Simulation summary

Gd3O4 (gadolinium oxide) (Pnma) by r²SCAN => volumetric mass density 8.69 g/cm³, energy relative to competing phases 95 meV/atom, atomization energy per atom 6.80 eV per atom
Y3Rh2Sb3 (yttrium rhodium antimonide) (Cmcm) by r²SCAN => cell volume per atom 22.9 Å^3/atom
LiNbRu2 (Fm-3m), (110) surface by r²SCAN => electron work function 4.29 eV
Ni2Pd4CuAu (P4/mmm), (201) surface by r²SCAN => surface energy 1.39 J/m2
Ca38Mn7Bi15N15 (calcium manganese bismuth nitride) (P4/mmm) by r2SCAN+rVV10 => maximum atomic magnetic moment μ_max 3.65 μ_B, Js 0.00 T, energy gain of the FM state over the most stable alternative spin configuration -157 meV per magnetic atom
LaGaTe3 (lanthanum gallium telluride) (Pmn21) by r2SCAN+rVV10 => volumetric mass density 6.12 g/cm³, energy relative to competing phases 33 meV/atom, atomization energy per atom 4.07 eV per atom [measured: LaGaTe3 (hexagonal): density 6.41 g/cm³ (X-ray density)]
2H-AlP by r2SCAN+rVV10 => formation energy from the elements -0.72 eV per atom [measured: AlP (F-43m): formation enthalpy -39.8 kcal/mol (298 K)]
BaCd2(AsO4)2 (R-3) by r²SCAN => modulus of rigidity 32 GPa, modulus of elasticity in tension 81 GPa
AlIr(OH)6 (P21) by r²SCAN => modulus of rigidity 69 GPa, modulus of elasticity in tension 169 GPa
Y4Sb3As (Pm-3m) by r2SCAN+rVV10 => magnetization M 0.00 μB/atom
LaFeGeH (P4/nmm), double counting: fixed, bands: pbesol, kelvin: 600 by PBEsol+DMFT at 600 K with a fixed double counting => magnetic-ion contribution to the states at the poorer edge of the DMFT gap (0 if there is no gap or a wide band sets it) 0.00 %
BaMnCoGa2P (P4/nmm) by r²SCAN => maximum atomic magnetic moment μ_max 3.72 μ_B, Js 0.00 T, Fermi-level spin polarization magnitude 0.00 %, energy gain of the FM state over the most stable alternative spin configuration -218 meV per magnetic atom